formula & space group & system & functional & remark & result \\
\hline
the gas-phase abstraction CuI + CH3 → Cu + CH3I & - & - & transition-state theory with Eckart tunneling on r2SCAN-D4//ωB97X-D3(BJ) & not checked against measurements & log10 of the high-pressure-limit rate constant (cm³ molecule⁻¹ s⁻¹) at 100 °C -18.5; log10 of the high-pressure-limit rate constant (cm³ molecule⁻¹ s⁻¹) at 200 °C -16.9; log10 of the high-pressure-limit rate constant (cm³ molecule⁻¹ s⁻¹) at 300 °C -15.9; log10 of the high-pressure-limit rate constant (cm³ molecule⁻¹ s⁻¹) at 400 °C -15.2 \\
conversion of IrCl₂* + H* into IrCl* + HCl* on the Si-terminated IrSi(011) slab (bulk cell with b < a < c) & - & - & harmonic transition-state theory on r2SCAN+rVV10//rev-vdW-DF2 & the same calculation in rev-vdW-DF2 missed its lab check on barriers & common logarithm of the rate constant of the forward reaction in s⁻¹ per site, at 200 °C and unit coverages 0.4; common logarithm of the rate constant of the forward reaction in s⁻¹ per site, at 300 °C and unit coverages 2.6; common logarithm of the rate constant of the forward reaction in s⁻¹ per site, at 400 °C and unit coverages 4.3; log10 of the site-normalized backward rate constant in s⁻¹ at unit coverages, 300 °C 10.8 \\
clean RuAl(110) & - & surface Ru atom (bonded to H, 6 Al and 4 Ru, and to Si of the adsorbate; 0.2 Å above the adsorbate-free surface's top heavy atom) beside intact adsorbed SiH3, surface concentration Γ = 1.00 nm⁻² & r2SCAN on r2SCAN+rVV10 geometries & partly dissociated, with a bond stretched by over 18%; at best metastable, as a reacted form is lower & net Bader charge of the ruthenium atom in the ground state -1.49 e; Bader charge on Ru in the core-hole state, including the charge of the hole -1.39 e \\
amorphous InGaZnO4 & - & O atom (bonded to 2 In, 1 Ga and 1 Zn; 2.87 Å from the defect) at interstitial H (charge +1; as a hydroxyl; nearest metals Zn at 2.2 Å, In at 2.6 Å, Ga at 2.7 Å, In at 2.8 Å and Ga at 2.9 Å) & LAK on r2SCAN geometries & such values missed their lab check; a learned potential made the glass & C_Q (e²qQ/h) of ¹⁷O -1.70 MHz \\
orthorhombic TiSi (titanium monosilicide) & No. 62 & substitutional tungsten on the titanium site & DFT-r2SCAN & not checked against measurements & formation energy relative to the most stable W site in the extreme Ti-rich limit, where a native defect has zero formation energy 0.94 eV; formation energy relative to the most stable W site in the extreme Si-rich limit, where a native defect has zero formation energy 0.00 eV; relative formation energy of W (most stable site = 0) at chemical potentials midway between the two limits 0.00 eV \\
surface reaction CCH₂CH₂CCCH₂CHC* + O* ⟶ CCH₂CH₂CCCHCHC* + OH* on the Ru(0001) slab & - & - & RPBE//rev-vdW-DF2 & - & E_a relative to separately adsorbed reactants 1.70 eV \\
V_O + S near the interface of a-Al₂O₃ on a-InGaZnO₄ & - & 1.2 Å from interface 1 on the amorphous Al₂O₃ side & DFT-HSE06 & one site in one model; includes a wider rearrangement of the stack; not checked against measurements & binding energy with respect to atomic S (positive = exothermic binding), q = +1 → +1 2.54 eV; binding energy with respect to atomic S (positive = exothermic binding), q = 0 → 0 4.10 eV \\
gaseous MoMeCl4⁻ & - & anion of: tetrachloro(methyl)molybdenum & ωB97M-V//ωB97X-D3(BJ) & - & ground-state 2S + 1 value 3 \\